Calculated properties

crystal & space group & case & method & result \\
\hline
monoclinic W$_{2}$Ti$_{2}$Si$_{3}$Ge & Pm & - & PET-OMat-S (machine-learned potential) & frequency of the lowest Γ-point optical mode (negative values denote imaginary frequencies) 82.22 cm^-1 \\
monoclinic hafnium zirconium titanium nitride Hf$_{2}$ZrTiN$_{4}$ & P2/m & +2% equibiaxial strain in (001), other strain components zero & PET-OMAD-S (machine-learned potential) & total energy per atom referenced to zero strain 14.73 meV atom⁻¹; half-trace of the in-plane stress tensor (compression negative) 10.50 GPa \\